We ran r2SCAN on delta′-Al$_3$Li (Pm-3m, #221) and found that its principal component of the electric field gradient at the lithium site is 0.00 ×10²¹ V/m², its principal component of the electric field gradient at the aluminum site is -0.36 ×10²¹ V/m², its η$_Q$(Al) is 0.00, its absolute value of eQV_zz/h at the aluminum nucleus is 1.26 MHz and its max. NQR freq. (Al) is 0.378 MHz.